DFT results

low quartz (silicon(IV) oxide) | DFT (r2SCAN) | nearest neighbours (Si–O) 1.61 Å
La2Nd2H (space group P4/mmm) | r2SCAN+rVV10 | nearest neighbours (Nd–H) 2.59 Å | nearest neighbours (La–H) 2.62 Å | nearest neighbours (La–Nd) 3.69 Å
InMoF₆ (space group C2/m) | r2SCAN+U+rVV10 | nearest neighbours (In–F) 2.05 Å | nearest neighbours (Mo–F) 2.05 Å
ZrW4O12 (space group I4/mmm) | DFT (r2SCAN) | nearest neighbours (W–O) 1.90 Å | nearest neighbours (Zr–O) 2.30 Å
NaAsBr4 (space group C2/c) | r2SCAN+rVV10 | nearest neighbours (As–Br) 2.41 Å | nearest neighbours (Na–Br) 2.91 Å
CrNbSe5 (space group P21/m) | r2SCAN+rVV10 | nearest neighbours (Se–Se) 2.37 Å | nearest neighbours (Cr–Se) 2.47 Å | nearest neighbours (Nb–Se) 2.64 Å
Y₂GeI₂ (space group R3̄m) | r2SCAN+rVV10 | nearest neighbours (Y–Ge) 2.89 Å | nearest neighbours (Y–I) 3.15 Å
WMo2O6 (space group P42/mnm) | r2SCAN+U | nearest neighbours (W–O) 1.92 Å | nearest neighbours (Mo–O) 2.10 Å
Rh₃Bi₂Se₂ (space group C2/m) | DFT (r2SCAN) | nearest neighbours (Rh–Se) 2.41 Å | nearest neighbours (Rh–Bi) 2.74 Å
FeRuO4 (space group P21/c) | DFT (r2SCAN) | nearest neighbours (Ru–O) 1.93 Å | nearest neighbours (Fe–O) 1.95 Å
C₅H₁₀Ag₂N₄S₂ (space group P2/c) | r2SCAN+rVV10 | nearest neighbours (N–H) 1.02 Å | nearest neighbours (C–H) 1.09 Å | nearest neighbours (C–N) 1.17 Å | nearest neighbours (C–S) 1.64 Å | nearest neighbours (Ag–N) 2.16 Å
A-type lanthanum sesquioxide | DFT (r2SCAN) | nearest neighbours (La–O) 2.37 Å
AgAu₉In₂ (space group P4/mmm) | DFT (r2SCAN) | nearest neighbours (Ag–Au) 2.92 Å | nearest neighbours (Au–Au) 2.92 Å | nearest neighbours (Au–In) 2.93 Å
Sn₂WO₅ (space group P2₁/c) | r2SCAN+rVV10 | nearest neighbours (W–O) 1.73 Å | nearest neighbours (Sn–O) 2.12 Å
Ba₂Mn₂As₂O (space group C2/m) | DFT (r2SCAN) | nearest neighbours (Mn–O) 2.02 Å | nearest neighbours (Mn–As) 2.56 Å | nearest neighbours (Ba–O) 2.89 Å
YPtGa (space group Pnma) | DFT (r2SCAN) | nearest neighbours (Pt–Ga) 2.59 Å | nearest neighbours (Y–Pt) 2.92 Å
Ca₂NiO₄ (space group I4/mmm) | DFT (r2SCAN) | nearest neighbours (Ni–O) 1.84 Å | nearest neighbours (Ca–O) 2.28 Å
magnesium diselenite (space group Pbcn) | DFT (r2SCAN) | nearest neighbours (Se–O) 1.67 Å | nearest neighbours (Mg–O) 2.10 Å
Ba6PdP (space group C2/m) | r2SCAN+rVV10 | nearest neighbours (Ba–P) 3.15 Å | nearest neighbours (Ba–Pd) 3.16 Å
Ag2Mn3V3O12 (space group C2/c) | r2SCAN+U | nearest neighbours (V–O) 1.69 Å | nearest neighbours (Mn–O) 1.99 Å | nearest neighbours (Ag–O) 2.42 Å
ordered Ba₀.₈Sr₀.₂O (space group I4/m) | DFT (r2SCAN) | nearest neighbours (Sr–O) 2.61 Å | nearest neighbours (Ba–O) 2.72 Å
Cu4Ga3AlSe8 (space group P1) | DFT (r2SCAN) | nearest neighbours (Cu–Se) 2.40 Å | nearest neighbours (Al–Se) 2.41 Å | nearest neighbours (Ga–Se) 2.43 Å
Lu₂Cr₂C₃ (space group C2/m) | DFT (r2SCAN) | nearest neighbours (Cr–C) 1.89 Å | nearest neighbours (Lu–C) 2.36 Å
Ca₂BiPtO₆ (space group P2₁/c) | DFT (r2SCAN) | nearest neighbours (Pt–O) 2.02 Å | nearest neighbours (Bi–O) 2.22 Å | nearest neighbours (Ca–O) 2.33 Å